DFT results

Compound, System, Functional, Remark, Result
GeS₂ (amorphous), one HCl molecule, PBE0-D3(BJ) on r2SCAN+rVV10 geometries, "not checked against measurements; a learned potential made the glass; for the intact gas, which may also react with the glass; may be too low, as a cell with no path isn't counted; in some cells the top is approximate, as no saddle converged", "gas permeation barrier, taken as the maximum insertion energy along the easiest path through the glass with respect to the free gas (median of 4 supercells) 0.21 eV; median diffusion barrier over 4 cells (highest point on the lowest-barrier path through the glass, relative to the lowest-energy site) 0.64 eV"
bilayer of MoSiGeN4 (N-Si-N-Mo-N-Ge-N from the bottom) in AbBcBbA BaAcAaB stacking, "atomic planes listed from the bottom, A/B/C for anions and a/b/c for cations", r2SCAN+rVV10, -, vertical separation between the closest atomic planes of neighboring layers 2.839 Å; ω_shear (rigid layers) 23.4 cm-1; wavenumber of the rigid-layer breathing mode 32.9 cm-1